| formula | system | method | Zr–N distance to the leaving group [angstrom] | new Zr–O bond length [angstrom] | ∠(new bond, bond to LG) [deg] |
|---|---|---|---|---|---|
| intermediate in the aqueous cleavage of the Zr-N bond of ZrF3-NH2 (a cluster model of the oxidised surface of a nitride of Zr) by HF | 3 further explicit waters, etchant at 1 mol/L, a path on which the metal first binds the new group; at this point: with the bond whole and a new group other than water on the metal | B3LYP-D4/C-PCM | 2.380 | 2.244 | 83 |